Within r2SCAN+rVV10, neutral antisite nitrogen on the carbon sublattice in a sheet of CoC4N2H4Cl2 (26-atom supercell, elemental reference states) (remark: doubtful: the reference from which the result counts may be unsound) is found to have a defect formation energy of 0.78 eV.
SnSi5N8 in Pm was studied in TASK, where its hole conductivity effective mass (directional harmonic mean) equals 1.155 m₀.
Within HSE06 hybrid DFT, the Sc6Au5Ag(010) surface in Cmmm (7.2 Å thick) is found to have a work function Φ of 3.61 eV.
Gallium on a lattice site in silicon-III (1 in every 64 substituted) was studied in DFT (PBEsol), where its calculated occupied-unoccupied gap equals 0.000 eV.
CaZnGa3 in I4mm was studied in r2SCAN+SOC, where its ΔH_f equals -0.42 eV atom⁻¹.
Within r2SCAN+rVV10, tantalum incorporated on the niobium sublattice in ZrNbMn2 in Fm-3m (1 in every 8 substituted) is found to have a DOS within ~0.4 eV of E_F of 0.720 states/eV per atom, a spin polarization ratio near the Fermi energy of -49.45 % and a highest spin magnetic moment among all atomic sites of 0.638 μB.
Within DFT-LDA, the MnNi3Ga2(10-10) surface in P-3m1 (10.5 Å thick) is found to have a work function Φ of 4.79 eV.
Within DFT (PBEsol), the Sr3Al2Sn4(010) surface in C2/m (4.5 Å thick) is found to have a work function Φ of 3.64 eV.
A neutral In-on-Ir antisite in IrInO4 in P2/c (24-atom cell) was studied in DFT (PBEsol), where its DOS within ~0.4 eV of E_F equals 0.573 states/eV per atom.
The (010) surface of ZrPdGe in Pnma (7.9 Å film) was studied in r2SCAN+D3(BJ)-ATM (remark: doubtful: it includes the strain energy of another functional's geometry), where its specific surface energy equals 2.38 J/m^2.
Within HSE06 hybrid DFT, a neutral iodine vacancy (5-fold site) in rubidium hexaiodopalladate (Rb2PdI6) in I4/m (36-atom supercell, elemental reference states) (remark: doubtful: it includes the strain energy of another functional's geometry) is found to have a defect formation energy of 0.39 eV.
Neutral interstitial sulfur in Rb2CoNi2S4 in Fmmm (36-atom supercell, elemental reference states) was studied in MACE-MPA-0 (machine-learned potential), where its defect formation energy equals 0.74 eV.
Within PET-OMat-S+D3(BJ) (machine-learned potential), ZrPtSSe3 in Cm is found to have a Voigt–Reuss–Hill shear modulus of 24.05 GPa, a VRH Young's modulus of 60.81 GPa and a VRH Poisson's ratio of 0.264.
Within DFT (PBEsol), zinc incorporated on the silver sublattice in Y3Ag2Al in P4/mmm (1 in every 8 substituted) is found to have a DOS within ~0.4 eV of E_F of 0.769 states/eV per atom.
K2SrZn2SeS3 in Cm was studied in DFT (PBEsol), where its volume per atom equals 25.2 Å3/atom.
Within r2SCAN meta-GGA, the Sn2MnTe4(110) surface in C2/m (11.7 Å thick) is found to have a DOS within ~0.2 eV of E_F of 0.417 states/eV per atom, a spin polarization ratio near the Fermi energy of 5.98 % and a highest spin magnetic moment among all atomic sites of 4.037 μB.
Within PET-OMat-S (machine-learned potential), CaNi2O5 in Pmmn is found to have a volume per atom of 13.6 Å3/atom.
HfPd5Al in P4/mmm was studied in r2SCAN meta-GGA, where its ΔH_f equals -0.82 eV atom⁻¹.
Within r2SCAN meta-GGA, Cd7S3SeTe3 in R3m is found to have an a-axis length of 4.385 angstrom and a c-axis length of 75.36 angstrom.
Within rVV10, a two-dimensional crystal of MnGeSe4 in P2/m (2L) is found to have a calculated band gap of 0.00 eV.
Within r2SCAN+rVV10, hafnium incorporated on the strontium sublattice in BaSr2O in Fd-3m (1 in every 16 substituted) (remark: doubtful: the moment doesn't fit the electron count, so bands are partly filled on this k-mesh) is found to have a calculated occupied-unoccupied gap of 0.000 eV.
Cs3Ag3AsP in R3m was studied in HSE06 hybrid DFT, where its volume per atom equals 33.4 Å3/atom.
PtAuAg2 in P-6m2 was studied in MACE-MPA-0 (machine-learned potential), where its Voigt–Reuss–Hill shear modulus equals 38.29 GPa, its VRH Young's modulus equals 104.7 GPa, its elastic constant C11 equals 202.3 GPa, its elastic constant C12 equals 113.5 GPa, its elastic constant C13 equals 87.25 GPa and its elastic constant C33 equals 201.0 GPa.
A two-dimensional crystal of SnTeS4 in Pmn2_1 (4L) was studied in r2SCAN+D3(BJ), where its E_vac − E_VBM equals 6.04 eV.